Calculated properties

formula, space group, system, functional, remark, result
CuAl2, I4/mcm, "interstitial O, most stable site, O next to 4 Al, O taken from H2O with release of H2", PBEsol on rescaled r2SCAN geometries, not checked against measurements, solution energy (without zero-point energy) -1.11 eV; solution energy (with zero-point energy from r2SCAN) -1.33 eV
"hydrogenated amorphous carbon (a-C:H, 36 at.% H, C₉₆H₅₄ cell)", -, "one CO2 molecule, at one cell's lowest site, centred 2.8 Å from the nearest atom of the undisturbed glass, closest contact O to H 2.45 Å", r2SCAN on r2SCAN+rVV10 geometries, "not checked against measurements; the glass is a bond-switching model; for the intact gas, which may also react with the glass", "solution energy (from the free gas, negative if bound) -0.15 eV"
isolated Zn atom dissolved in sp²-bonded a-BN, -, "charge 0, mean over cells' lowest sites", r2SCAN+rVV10 on r2SCAN geometries, not checked against measurements; the glass is a bond-switching model; the glass settled further in some cells, solution energy (against bulk Zn) -0.16 eV; solution energy (against a free Zn atom) -1.85 eV
"excess Cu atom dissolved in methylated organosilicate (SiCOH), one –CH3 per Si", -, "charge +2, Fermi level at mid-gap, mean over cells' lowest sites", HSE06 on r2SCAN geometries, not checked against measurements; the glass is a bond-switching model, solution energy (against a free Cu atom) 1.96 eV
an extra Na atom in amorphous Ti42C17N41, -, "relaxed from the largest voids, mean over sites", PBEsol on r2SCAN geometries, not checked against measurements; a learned potential made the glass, solution energy (against bulk Na) -0.25 eV
Ta₂AlC, "P6₃/mmc, no. 194", Cu replacing C, RPBE on r2SCAN geometries, not checked against measurements, solution energy (against bulk Cu and diamond) 4.98 eV
Li interstitial in a-Si₄O₅N₂, -, "charge 0, mean over cells' lowest sites", PBEsol on r2SCAN geometries, not checked against measurements; a learned potential made the glass; charge or spin leaves the guest in some cells, solution energy (against bulk Li) -0.75 eV; solution energy (against a free Li atom) -2.43 eV
an extra Cu atom in porous organosilicate glass (SiCOH) with two methyl groups to three Si, -, "charge +1, Fermi level at mid-gap, mean over cells' lowest sites", HSE06 on r2SCAN geometries, not checked against measurements; the glass is a bond-switching model, solution energy (against a free Cu atom) -1.50 eV
interstitial Zn in a-SiN:H with 20 at.% H, -, "charge 0, mean over cells' lowest sites", PBEsol on r2SCAN geometries, not checked against measurements; the glass is a bond-switching model; the guest binds to a flaw of the glass in some cells, solution energy (against bulk Zn) 0.95 eV; solution energy (against a free Zn atom) -0.64 eV
WSi₂, "I4/mmm, no. 139", "Mg replacing Si, rich limits set by the pure elements or spontaneous vacancies, ignoring other compounds", DFT-r2SCAN, not checked against measurements; may not be converged with the cell's size, "solution energy (W-rich, Mg from bulk Mg) 0.70 eV; solution energy (Si-rich, Mg from bulk Mg) 1.17 eV"
W₂N, "I4₁/amd, no. 141", Al interstitial, RPBE on r2SCAN geometries, "not checked against measurements; the host's order may not be its lowest; a lower, wholly distorted structure isn't counted; it pushes an atom of N off its site", solution energy (against bulk Al) 5.90 eV
TiAl, "P4/mmm, no. 123", "P interstitial, most stable site, P next to 4 Ti and 2 Al, P taken from P2 gas", PBEsol on rescaled r2SCAN geometries, "not checked against measurements; run without spin, though r2SCAN would give the crystal moments", solution energy (without zero-point energy) -0.45 eV; solution energy (with zero-point energy from r2SCAN) -0.39 eV
an extra Al atom in amorphous SiO2, -, "charge +3, Fermi level at mid-gap, mean over cells' lowest sites", HSE06 on r2SCAN geometries, not checked against measurements; a learned potential made the glass, solution energy (against a free Al atom) -0.39 eV
NbN, P-6m2, Cu on N's site, PBEsol on r2SCAN geometries, not checked against measurements, solution energy (against bulk Cu and N2) 8.16 eV
Ru interstitial in a-MgSiO₃, -, "charge +1, Fermi level at mid-gap, mean over cells' lowest sites", DD-PBE0 on r2SCAN geometries, not checked against measurements; a learned potential made the glass; the glass settled further in some cells, solution energy (against a free Ru atom) -2.66 eV
porous methylated silica glass (SiCOH) containing two CH3 groups per three Si (modeled by Si₂₇C₁₈O₄₅H₅₄), -, "one CH4 molecule, at one cell's lowest site, centred 2.9 Å from the nearest atom of the undisturbed glass, closest contacts H to H 2.53 Å and H to H 2.56 Å", PBE0-D3(BJ) on r2SCAN+rVV10 geometries, not checked against measurements; the glass is a bond-switching model, "solution energy (from the free gas, negative if bound) -0.29 eV"
Si₄₄N₆₂H₂₆ model of a-SiN:H with 20% hydrogen content, -, "one triplet O2 molecule, at one cell's lowest site, centred 3.02 Å from the nearest atom of the undisturbed glass, closest contact O to H 2.55 Å", r2SCAN+rVV10, not checked against measurements; the glass is a bond-switching model; the search can miss sites where the gas takes an electron or reacts, "solution energy (from the free gas, negative if bound) -0.34 eV; zero-point correction to the solution energy 0.01 eV"
CoSi₂, "Fm3̄m, no. 225", Ta interstitial, DFT-r2SCAN, not checked against measurements, solution energy (against bulk Ta) 0.23 eV
an extra Li atom in amorphous W2N, -, "relaxed from the largest voids, mean over sites", RPBE on r2SCAN geometries, not checked against measurements; a learned potential made the glass; the glass settled further at some sites, solution energy (against bulk Li) -0.81 eV
Cu interstitial in a-TeO₂, -, "charge 0, mean over cells' lowest sites", PBEsol on r2SCAN geometries, not checked against measurements; a learned potential made the glass, solution energy (against bulk Cu) 1.06 eV; solution energy (against a free Cu atom) -3.01 eV
Os, "P6₃/mmc, no. 194", "O interstitial, most stable site, O next to 4 Os, O taken from H2O with release of H2", r2SCAN+rVV10 on rescaled r2SCAN geometries, the same calculation in r2SCAN missed its lab check on heats of solution, solution energy (without zero-point energy) 4.97 eV; solution energy (with zero-point energy from r2SCAN) 4.80 eV
TiSi₂, "Fddd, no. 70", Fe replacing Si, RPBE on r2SCAN geometries, not checked against measurements, solution energy (against bulk Fe and bulk Si) 1.36 eV
Rh interstitial in a-Ir₄₅Ta₅₅, -, "relaxed from the largest voids, mean over sites", DFT-r2SCAN, not checked against measurements; a learned potential made the glass, solution energy (against bulk Rh) -0.45 eV; solution energy at the easiest hop's saddle (against bulk Rh) 1.02 eV
single Zn impurity atom in glassy SiO₂ with 1 OH group to 6 Si, -, "charge 0, mean over cells' lowest sites", r2SCAN+rVV10 on r2SCAN geometries, not checked against measurements; the glass is a bond-switching model, solution energy (against bulk Zn) 0.51 eV; solution energy (against a free Zn atom) -1.17 eV